DFT results

compound; system; functional; remark; result
bilayer of BiTeI (Te-Bi-I from the bottom) sliding from AbC AbC to AbC BcA stacking; sites labeled bottom to top, uppercase for anions and lowercase for cations; r2SCAN+rVV10; -; fixed lattice constant (a = a_monolayer) 4.352 Å
V_O near the HfSiO4/Si(001) interface; 7.1 Å into the amorphous HfSiO4 from interface 1, the upper (001) face of Si against HfSiO4, at a site bonded to 2 Hf + 1 Si, Fermi level at the VBM of Si, against O2 molecules; HISS; "one site in one model; not checked against measurements"; "E_form(q = +1) 6.22 eV; E_form(q = 0) 6.60 eV"
CH3CH2OH* → CH3CHOH* + H* on Ru(0001) precovered with 9.8 O/nm²; slab area 1.02 × 10⁻¹⁴ cm² per cell; harmonic transition-state theory on optB88-vdW//rev-vdW-DF2; "the same calculation in rev-vdW-DF2 missed its lab check on clean surfaces' barriers; the barrier may be too high, as the path starts above the reactants' lowest state"; "log10 of the forward rate coefficient in s⁻¹ at 200 °C 0.8; log10 of the forward rate coefficient in s⁻¹ at 300 °C 3.0; log10 of the forward rate coefficient in s⁻¹ at 400 °C 4.5; base-10 logarithm of the per-site reverse rate constant in s⁻¹ at 300 °C and unit coverages 10.7"
clean Co(0001) surface; "surface Co atom (bonded to 9 Co, and to O of the adsorbate; 0.1 Å above the adsorbate-free surface's top heavy atom; one of 2 alike) beside the adsorbed product of the step OMe* → O* + CH3* (earlier: OMe is adsorbed alone), at a coverage of 1.19/nm²"; r2SCAN ΔSCF on r2SCAN+rVV10 geometries; "its calibration, in a metal, may not carry over; the product may have lower forms; about the mean of a spin-split line"; Co 2p3/2 core-level binding energy (CLBE, Fermi-level reference, aligned to one measured peak) 778.50 eV